With HSE06//r2SCAN+rVV10, we obtain for the removal of one surface atom as TiCl4(g) on initially bare rutile TiO2(110), after adsorbing 5.2 HCl per nm² (1.15 nm² cell) (remark: not checked against measurements; a rebuilt layer, which a real surface needn't reach; an upper bound; sensitive to the slab's thickness) a removal energy at the easiest site found, with any ligands taken from the surface of 2.51 eV.

With RPBE//r2SCAN+rVV10, we obtain for the removal of one surface atom as PdCl2(g) on initially clean Pd(110) after adsorption of 14.0 Cl atoms per nm² (cell area 0.86 nm²) (remark: not checked against measurements; a rebuilt layer, which a real surface needn't reach; an upper bound; its electronic state is in doubt; r2SCAN+rVV10's magnetism here may be an artefact) a removal energy at the easiest site found, with any ligands taken from the surface of 2.24 eV.